Calculated properties

H at the Σ5 (210)/[001] symmetric tilt GB in body-centred cubic W (1 solute atom per 0.90 nm²) was studied in r2SCAN meta-GGA (remark: not checked against measurements), where its surface segregation energy from an interstitial site in bulk W, solute at its most stable site on either fracture surface (negative if bound) equals -1.93 eV.